DFT results

MgTeO4 in P2/c; PET-OMat-S+D3(BJ) (machine-learned potential); V/N: 11.2 Å3/atom
Zr4Ag3 in I4/mmm, (100) surface, 6.7 Å film; PBEsol; surface energy σ: 1.80 J/m2
ordered Hf0.25Zr0.25Ti0.5N in P4/mmm, Ge_Ti, 1 out of 8; optB88-vdW; DOS within ~0.4 eV of E_F: 0.415 states/eV per atom
Mg5Rh2Pt in Pbam, Co substituting for Pt, 1 in 4; optPBE-vdW; DOS within ~0.4 eV of E_F: 0.438 states/eV per atom
CaGeTe2 in R-3m, P_Te, 1 out of 14; HSE06; calculated max. energy gap near E_F: 2.021 eV; calculated energy of the lowest unoccupied state relative to the highest occupied state: 0.000 eV
Ti8Ta4Co3Ni in I4/mmm; PBEsol; V/N: 14.8 Å3/atom
K2TeI4 in I4/mmm, V_I^×, 28-site supercell, all Δμ = 0 relative to the elemental phases; PBEsol; ΔE_f: 1.78 eV
Mg2LaNbN4 in Pmn21, Ba_La, 1 out of 4; r2SCAN; net magnetic moment of the simulation cell (spin only): 1 μ_B; maximum local spin moment: 0.246 μ_B
UMn4P2 (001) surface in P42/mnm, 5.4 Å slab; PBEsol (remark: doubtful); surface energy σ: 2.85 J/m2
LaCoAl in C2/m; PBEsol+DMFT; largest long-lived d-shell local moment in the paramagnetic state: 0.168 μ_B; largest instantaneous d-shell magnetic moment: 1.403 μ_B; quasi-particle mass in units of the bare band mass: 1.242
Ca2IrNiO6 in C2/m, Pt substituting for Ir, 1 in 4; r2SCAN (remark: doubtful); substitution energy: 1.69 eV
La3Pt2Si4 (001) surface in C2/m, 8.3 Å slab; PBEsol; surface energy σ: 1.23 J/m2
CaTaIr (100) surface in P4/nmm, 8.9 Å slab; PET-MAD-S 1.6 (machine-learned potential); surface energy σ: 1.66 J/m2
zirconium ruthenium phosphide (ZrRuP) in P31m, V_P^× (next to 6 Ru and 3 Zr), 27-site supercell, all Δμ = 0 relative to the elemental phases; MACE-MPA-0 (machine-learned potential); ΔE_f: 2.65 eV
Ir2Sn3 in C2/c, (010) surface, 9.0 Å film; LDA (remark: doubtful: it includes the strain energy of another functional's geometry); surface energy σ: 1.34 J/m2
Cs2PdTe2 in Immm, (100) surface, 8.1 Å film; HISS; calculated band gap: 0.74 eV
Ti2NbRh3 (110) surface in P4/mmm, 4.1 Å slab; HSE06; DOS within ~0.2 eV of E_F: 0.804 states/eV per atom
CaScCu2Ge2 in P-3m1, Ga_Ge, doped with 12.5% gallium; HSE06; DOS within ~0.4 eV of E_F: 0.276 states/eV per atom
ScHfCoZn in P4mm; rev-vdW-DF2 (remark: doubtful); maximum local spin moment: 0.338 μ_B
RhCo2Ni in P3m1; r2SCAN (remark: doubtful: it includes the strain energy of another functional's geometry); formation energy: 0.04 eV atom⁻¹
Nb8Au (100) surface in I4/mmm, 9.7 Å slab; r2SCAN; DOS within ~0.2 eV of E_F: 1.203 states/eV per atom
SbSeCl in C2/m, sheet, 1 layer; r²SCAN+D3(BJ)-ATM; IP: 6.27 eV
CoPTe (100) surface in Pmn21, 5.4 Å slab; r2SCAN; mean nearest-neighbor separation: 2.247 Å; slab thickness d between the centres of the outermost atoms: 4.166 Å; shortest interatomic contact: 2.113 Å
Mn in Cmcm, neutral B interstitial, 24-atom cell; PBEsol; DOS within ~0.4 eV of E_F: 1.217 states/eV per atom